Computed values

[r2SCAN+rVV10] TlInSe2 (space group C2/c), (001) facet: IP = 5.74 eV
[r2SCAN+rVV10] SrGeOSe2 (space group P212121), (001) facet: IP = 5.93 eV
[r2SCAN] Zr2ON2 (space group Fddd), (100) surface: IP = 4.31 eV
[r2SCAN] KGaTiO4 (space group I-4), (100) surface: IP = 6.69 eV
[r2SCAN+U+rVV10] VO[BO2F(OH)] (space group P-1), (001) surface: IP = 7.85 eV
[r2SCAN] Zr2O3I2 (space group C2/m), (001) facet: IP = 5.59 eV
[r2SCAN] AgAlSnSe4 (space group I-4), (100) facet: IP = 6.00 eV
[r2SCAN] half-Heusler ZrIrSb, (110) facet: IP = 4.15 eV
[r2SCAN] Mg24PN15 (space group R-3), (40-41) facet: IP = 3.50 eV
[r2SCAN+rVV10] SnS2 (space group R-3m), (0001) facet: IP = 7.04 eV [observed: SnS2 (P-3m1): ionisation energy 6.54 eV]
[r2SCAN] Sr3MgTa2O9 (space group P21/c), (10-1) facet: IP = 4.37 eV
[r2SCAN] Y3SiN4F (space group I4/mcm), (101) facet: IP = 4.65 eV
[r2SCAN+rVV10] RbW2O6F (space group C2), (001) facet: IP = 7.22 eV
[r2SCAN+rVV10] Sr2CaF6 (space group P-3m1), (0001) facet: IP = 8.18 eV
[r2SCAN] Pt2Sc2O7 (space group Fd-3m), (110) surface: IP = 5.19 eV
[r2SCAN] MgTa2O6 (space group Pbcn), (110) surface: IP = 7.96 eV
[r2SCAN] LuHf2ZrN5 (space group Cmc21), (130) facet: IP = 3.78 eV
[r2SCAN] LaC6N9 (space group Cmcm), (010) surface: IP = 6.97 eV
[r2SCAN] OsSeS (space group P213), (100) surface: IP = 5.03 eV
[r2SCAN] Li2CaMgAl2N4 (space group P-1), (100) facet: IP = 2.04 eV
[r2SCAN+rVV10] CsHfReN4 (space group P63), (11-20) facet: IP = 4.62 eV
[r2SCAN] ZnSiP2 (space group Pca21), (010) facet: IP = 5.75 eV
[r2SCAN] Ca2CdO3 (space group Fddd), (010) surface: IP = 4.52 eV
[r2SCAN] MnSi2 (space group C2/m), (001) surface, no spin: IP = 4.91 eV
[r2SCAN] monoclinic BaSi2O5, (001) facet: IP = 4.87 eV
[r2SCAN] Rh2Th2O7 (space group Fd-3m), (100) surface: IP = 3.23 eV
[r2SCAN] NaNb3Mo2O14 (space group R32), (0001) facet: IP = 8.32 eV
[r2SCAN+rVV10] CH (space group P-3m1), (0001) facet: IP = 4.84 eV
[r2SCAN+rVV10] GaRuO4 (space group P21/c), (11-1) surface: IP = 7.01 eV
[r2SCAN] MgSi2O5 (space group Pnna), (101) surface: IP = 6.56 eV
[r2SCAN] Y3AlO6 (space group Pnma), (121) facet: IP = 5.29 eV
[r2SCAN] Sr2ZnWO6 (space group P21/c), (010) facet: IP = 6.18 eV